Simulation summary

tetragonal ordered Mg$_{0.25}$Hg$_{0.75}$Te (space group P$\bar{4}$m2) / r2SCANh / calculated band gap: 0.75 eV
rhombohedral O12 Sc6 W1 (space group R$\bar{3}$) / LAK / calculated band gap: 3.60 eV